Computed values

| compound | symmetry | system | method | remark | result |
|---|---|---|---|---|---|
| 5-layer stack of WSe2 in AbA BcB CbC BaB AbA stacking | - | sites labeled bottom to top, uppercase for anions and lowercase for cations | r2SCAN+rVV10 | not checked against measurements | computed band gap 1.23 eV |
| rutile TiO2 with 2 La_Ti and 1 V_O per 8-f.u. cell | - | lowest-energy configuration found, (110) film under 0% biaxial strain, space group P1 | HSE06 on r2SCAN+rVV10 geometries | not checked against measurements; the rutile cell is partly reconstructed; for one orientation of the dopants | computed band gap 4.32 eV |
| layered hexagonal phase of GaN with germanium on 12.5% of the cation sites and a compensating cation-vacancy concentration of 4.17% of those sites, constrained to stay flat | - | fully relaxed Ga40Ge6N48 supercell, one special quasi-random structure | HSE06 on r2SCAN+rVV10 geometries | this method missed its lab check | computed band gap (counting any defect levels) 2.51 eV |
| P21/c HfO2 co-doped with 6.25% Ta on the cation sublattice and 3.12% N on the anion sublattice | - | fully relaxed Hf30Ta2O62N2 supercell, one special quasi-random structure | HSE06 | not checked against measurements | computed band gap (counting any defect levels) 5.00 eV |
| polar o-Hf0.5Zr0.5O2 with 3.12% of the cations replaced by Ce | - | fully relaxed, one Zr16Hf15CeO64 SQS, uniform shift-across (SA) switching path through Pbcm, O passing through the cation planes | HSE06 on r2SCAN+rVV10 geometries | - | computed band gap (at the transition state) 4.03 eV |
| Al,Ce-codoped polar orthorhombic (Pca2_1) HfO2 with Al on 12.5% and Ce on 6.25% of the cation sites and compensating vacancies on 3.12% of the O sites | - | fully relaxed Hf26Al4Ce2O62 supercell, one special quasi-random structure | PBEsol | not checked against measurements | computed band gap (counting any defect levels) 1.62 eV |
| rhombohedral CoF3 | R-3c | - | optB88-vdW//rev-vdW-DF2 | open d shells are described poorly without a U; on a k-mesh that can miss the band edges | computed band gap 0.67 eV |
| Hf-substituted perovskite CaTiO3 (1 Hf on Ti sites per 8 formula units) | - | P1, zero stress | HSE06 on r2SCAN+rVV10 geometries | not checked against measurements | computed band gap 4.08 eV |
| polar o-Hf0.5Zr0.5O2 with 25% of the cations replaced by Ce | - | fully relaxed, one Hf12Zr12Ce8O64 SQS, uniform shift-across (SA) switching path through Pbcm, O passing through the cation planes | HSE06 on r2SCAN+rVV10 geometries | - | computed band gap (at the transition state) 3.59 eV |
| HfO2 (polar orthorhombic Pca2₁) doped with Sr on 3.12% of the cation sublattice and charge-balanced by vacancies on 1.56% of O sites | - | -2% biaxial strain relative to the polar phase's (111) plane, lowest-energy orientation for this phase, one Hf31SrO63 SQS cell | PBEsol | not checked against measurements | computed band gap (counting any defect levels) 3.69 eV |
| zinc- and silicon-codoped wurtzite GaN, with 16.7% and 16.7% of cation sites occupied, respectively | - | (0001) film, +2% biaxial strain, one Ga32Zn8Si8N48 SQS | HSE06 on r2SCAN+rVV10 geometries | this method missed its lab check | computed band gap (counting any defect levels) 2.61 eV |
| Ca-Mo co-doped m-HfO2 (P21/c), 6.25 cat% Ca and 6.25 cat% Mo | - | fully relaxed Hf28Ca2Mo2O64 supercell, one special quasi-random structure | r2SCAN | not checked against measurements | computed band gap (counting any defect levels) 2.02 eV |
| t-ZrO2:Pb (P42/nmc) with 6.25% Pb on the cation sublattice and 3.12% charge-compensating V_O on the O sublattice | - | fully relaxed Zr30Pb2O62 supercell, one special quasi-random structure | HSE06 on r2SCAN+rVV10 geometries | not checked against measurements | computed band gap (counting any defect levels) 4.73 eV |
| 2D In2Se3 (monolayer, structure type α-In2Se3) | - | biaxially strained by +4%, initialized in a polar state and then relaxed, six-coordinate metal layer above the four-coordinate one | LDA | not checked against measurements | computed band gap 0.59 eV |
| ZB GaN containing 8.33% calcium and 8.33% silicon (cation basis) | - | fully relaxed Ga40Ca4Si4N48 supercell, one special quasi-random structure | LDA | the same calculation in HSE06 missed its lab check | computed band gap (counting any defect levels) 1.57 eV |
| wz-Al0.67Sc0.33N with a cation-site Ga concentration of 16.7% | - | (0001)-oriented film at -1% biaxial strain, single Al24Sc16Ga8N48 special quasirandom structure, lowest unconstrained polarization-switching path found for 48 formula units | HSE06 on r2SCAN+rVV10 geometries | - | computed band gap (at the transition state) 4.37 eV |
| polar orthorhombic (Pca21) HfO2 with Zr on 75% of the cation sites, with the dopants filling adjacent cation planes in turn, normal to the polar phase's c axis | - | stress-free, Zr24Hf8O64 cell, lowest unconstrained path found for polarization reversal in 32 formula units | HSE06 on r2SCAN+rVV10 geometries | - | computed band gap (at the transition state) 5.88 eV |
| perovskite CaTiO3 with 2 interstitial H and 1 Ca vacancy in 8 formula units | - | lowest arrangement found, stress-free, space group P1 | HSE06 on r2SCAN+rVV10 geometries | not checked against measurements | computed band gap 4.04 eV |
| AlN in the NaCl (B1) structure containing 12.5% magnesium and 12.5% zirconium on the metal sites | - | fully relaxed Al36Mg6Zr6N48 supercell, one special quasi-random structure | r2SCAN+rVV10 | the same calculation in HSE06 missed its lab check | computed band gap (counting any defect levels) 2.07 eV |
| La-doped layered hexagonal Al0.83Sc0.17N (12.5% of cation sites, layers held flat) | - | fully relaxed Al34Sc8La6N48 supercell, one special quasi-random structure | r2SCAN | the same calculation in HSE06 missed its lab check | computed band gap (counting any defect levels) 1.99 eV |
| Al-doped antipolar orthorhombic Pbca Hf0.5Zr0.5O2 with 6.25% Al on the cation sites and 1.56% charge-compensating O vacancies on the O sites | - | -3% biaxial strain relative to the polar phase's (111) plane, lowest-energy orientation for this phase, one Hf15Zr15Al2O63 SQS cell | HSE06 on r2SCAN+rVV10 geometries | not checked against measurements | computed band gap (counting any defect levels) 5.11 eV |
| Hf0.5Zr0.5O2 (polar orthorhombic Pca2₁) doped with Gd on 6.25% of the cation sublattice and charge-balanced by vacancies on 1.56% of O sites | - | (001) film, +2% biaxial strain, one Hf15Zr15Gd2O63 SQS | r2SCAN+rVV10 | not checked against measurements; 4f levels left out | computed band gap (counting any defect levels) 3.75 eV |
| Ga,Ta-codoped polar orthorhombic ZrO2 (Pca2₁) with 3.12% Ga and 3.12% Ta on the cation sites | - | fully relaxed Zr30GaTaO64 supercell, one special quasi-random structure | HSE06 on r2SCAN+rVV10 geometries | not checked against measurements | computed band gap (counting any defect levels) 5.23 eV |
| polar orthorhombic (Pca21) HfO2 with Gd on 12.5% of the cation sites and Ta on 12.5% of the cation sites | - | stress-free, one quasi-random Hf24Gd4Ta4O64 cell, uniform polarization reversal with oxygen crossing the cation planes, through Pbcm | HSE06 on r2SCAN+rVV10 geometries | 4f levels left out | computed band gap (at the transition state) 5.06 eV |
| wz-ZnO with a cation-site Mg concentration of 75% | - | fully relaxed Mg36Zn12O48 supercell, one special quasi-random structure | r2SCAN | the same calculation in HSE06 missed its lab check | computed band gap (counting any defect levels) 3.21 eV |
| Hf0.5Zr0.5O2 (polar orthorhombic Pca2₁) doped with Mg on 3.12% of the cation sublattice and charge-balanced by vacancies on 1.56% of O sites | - | (001) film, +2% biaxial strain, one Zr16Hf15MgO63 SQS | r2SCAN+rVV10 | not checked against measurements | computed band gap (counting any defect levels) 4.05 eV |
| AlN in the NaCl (B1) structure containing 12.5% calcium and 12.5% germanium on the metal sites | - | fully relaxed Al36Ca6Ge6N48 supercell, one special quasi-random structure | LDA | the same calculation in HSE06 missed its lab check | computed band gap (counting any defect levels) 1.36 eV |
| zinc blende GaN with Zr on 18.8% of the cation sites and compensating vacancies on 6.25% of the cation sites | - | stress-free, one quasi-random Ga36Zr9N48 cell | HSE06 on r2SCAN+rVV10 geometries | this method missed its lab check | computed band gap (counting any defect levels) 2.59 eV |
| AbA BcB-stacked MoSe2 bilayer at 0° twist | - | layers pressed together at 2 GPa, registry given from bottom to top, anions as capital letters | HSE06 on r2SCAN+rVV10 geometries | not checked against measurements | computed band gap 1.54 eV |
| Y,Ti-codoped polar orthorhombic (Pca2_1) ZrO2 with Y on 12.5% and Ti on 6.25% of the cation sites and compensating vacancies on 3.12% of the O sites | - | σ = 0, Zr26Y4Ti2O62 SQS (one configuration), lowest path found for P reversal of 32 f.u., no constraint on the path | HSE06 on r2SCAN+rVV10 geometries | the polar phase is strongly distorted | computed band gap (at the transition state) 4.60 eV |
| layered hexagonal (held flat) GaN with Gd on 8.33% of the cation sites | - | clamped to the wurtzite phase's (0001) plane at +3% biaxial strain, one quasi-random Ga44Gd4N48 cell | HSE06 on r2SCAN+rVV10 geometries | this method missed its lab check; 4f levels left out | computed band gap (counting any defect levels) 2.60 eV |
| antiparallel bilayer HfS2 with AbC AcB stacking | - | layers pressed together at 8 GPa, registry given from bottom to top, anions as capital letters | rev-vdW-DF2 with spin-orbit coupling | not checked against measurements | computed band gap 1.04 eV |